{"compound": "rhombohedral Ca2IrZn3", "space_group": "R-3m, no. 166", "method": "r2SCAN", "interband contribution to ε_2 at 3 eV": 9.1, "interband contribution to ε_2 at 5 eV": 4.0}
{"compound": "MoGaAl", "space_group": "P-1", "method": "r2SCAN", "Mo 4d electron count per atom (filled states)": 5.5, "E_F-referenced center of mass of the occupied Mo 4d partial DOS [eV]": -2.15, "Ga 4s electron count per atom (filled states)": 1.0, "E_F-referenced center of mass of the occupied Ga 4s partial DOS [eV]": -6.84, "Ga 4p electron count per atom (filled states)": 2.1, "E_F-referenced center of mass of the occupied Ga 4p partial DOS [eV]": -3.75}
{"compound": "monoclinic Eu2Nb2O7", "space_group": "C2/m, no. 12", "method": "r2SCAN", "saturation magnetization [T]": 0.86}
{"compound": "triclinic Fe6O5F7", "space_group": "P1, no. 1", "method": "r2SCAN+U shifted to the HSE06 gap", "index of refraction at 40° to the a-axis for a wavelength of 589 nm": 1.93, "principal index of refraction at λ = 589 nm with vibration direction 37° from c": 1.98, "index of refraction at 50° to the a-axis for a wavelength of 589 nm": 2.24}